DFT results

Crystal, Space group, System, Functional, Remark, Result, experiment
Ti₃CAsN, "P3̄m1, #164", "neutral vacancy on the Ti sublattice (next to 3 C), 48-atom cell", PBEsol+DMFT, -, maximum PM-phase persistent d-shell moment 0.116 μB; maximum instantaneous local moment of a d shell 1.549 μB, -
PdSe2, Pa-3, "C substituting for Se, 1 in 16", SevenNet-l3i5 (machine-learned potential), -, energy of substitution 3.11 eV, -
Y4Sc3, I4/mmm, "(100) surface, 8.5 Å film", r²SCAN, doubtful: it includes the strain energy of another functional's geometry, E_surf 1.11 J/m^2, -
Mg3V2O8, R-3m, "Ti substituting for V, 1 in 4", GGA-PBEsol, -, calculated largest eigenvalue gap in the neighborhood of the Fermi level 2.954 eV; calculated HOMO-LUMO gap 0.000 eV, "undoped Mg3V2O8 (Cmce): optical gap 3.85 eV (fundamental absorption boundary, optical absorption)"